DFT results

gaseous AlH2Ph, name: dihydrido(phenyl)aluminium by ωB97X-D3(BJ) -> zero-point vibrational energy 2.854 eV
gaseous BiH3, name: bismuth trihydride by ωB97X-D3(BJ) -> zero-point vibrational energy 0.500 eV
gaseous MoCl3(OtBu), name: (tert-butoxo)trichloromolybdenum by ωB97X-D3(BJ) -> zero-point vibrational energy 3.550 eV
gaseous PH(NH2)⁺, singlet, cation of: amidohydridophosphorus by ωB97X-D3(BJ) -> zero-point vibrational energy 0.990 eV, smallest harmonic wavenumber 833 1/cm, maximum harmonic wavenumber ν̃_max 3601 1/cm
gaseous GaH3(py), name: trihydrido(pyridine)gallium by ωB97X-D3(BJ) -> zero-point vibrational energy 3.057 eV
gaseous ScCl3(PH3)⁻, doublet, anion of: trichloro(phosphine)scandium by ωB97X-D3(BJ) -> zero-point vibrational energy 0.809 eV, smallest harmonic wavenumber 40 1/cm, maximum harmonic wavenumber ν̃_max 2477 1/cm
gaseous InMe(dmp), name: (3-dimethylaminopropyl)(methyl)indium by ωB97X-D3(BJ) -> zero-point vibrational energy 5.558 eV
gaseous AgS⁺, triplet, cation of: silver monosulfide by ωB97X-D3(BJ) -> zero-point vibrational energy 0.015 eV, vibrational frequency (harmonic) 244 1/cm
gaseous GeCl2(NEtMe), name: dichloro(ethylmethylamido)germanium by ωB97X-D3(BJ) -> zero-point vibrational energy 3.103 eV
gaseous TaCl2⁻, triplet, anion of: tantalum dichloride by ωB97X-D3(BJ) (remark: a ground state's spin is unsure) -> zero-point vibrational energy 0.049 eV
gaseous Al(NEtMe)3⁺, doublet, cation of: tris(ethylmethylamido)aluminium by ωB97X-D3(BJ) -> zero-point vibrational energy 9.096 eV
gaseous TeH(OSiMe3)⁻, doublet, anion of: hydrido(trimethylsiloxo)tellurium by ωB97X-D3(BJ) -> zero-point vibrational energy 3.266 eV
gaseous AlCpH, name: (cyclopentadienyl)hydridoaluminium by ωB97X-D3(BJ) -> zero-point vibrational energy 2.445 eV
gaseous NiCl2(OH2)⁺, doublet, cation of: aquadichloronickel by ωB97X-D3(BJ) -> zero-point vibrational energy 0.742 eV, smallest harmonic wavenumber 34 1/cm, maximum harmonic wavenumber ν̃_max 3852 1/cm
gaseous Ir(OMe)2⁺, singlet, cation of: dimethoxoiridium by ωB97X-D3(BJ) -> zero-point vibrational energy 2.313 eV
gaseous HfBr2, name: hafnium dibromide by ωB97X-D3(BJ) -> zero-point vibrational energy 0.034 eV